DFT results

When K substituting for Sr (site 3 of 3) in Sr3CaFe4O12 [Amm2] (1 in 6) is calculated with OFR2 (remark: doubtful), the total spin magnetic moment of the cell is 25.84 μB.
When a neutral Si vacancy in Cu2FeSiSe4 [Fmm2] (32-atom cell) is calculated with r²SCAN (remark: doubtful: the moment doesn't fit the electron count, so bands are partly filled on this k-mesh), the total spin magnetic moment of the cell is 0.667 μB and the maximum site-projected spin moment is 3.549 μB.
When Pt substituting for Bi (7-fold site) in BiNbO4 [P-1] (12.5% Pt) is calculated with PBEsol (remark: doubtful: the cell isn't fully relaxed), the total spin magnetic moment of the cell is 1 μB and the maximum site-projected spin moment is 0.391 μB.
When Bi incorporated on the Cd sublattice in rhombohedral CdCrF₆ [R3̄] (1 out of 4) is calculated with PBEsol, the total spin magnetic moment of the cell is 9 μB and the maximum site-projected spin moment is 1.908 μB.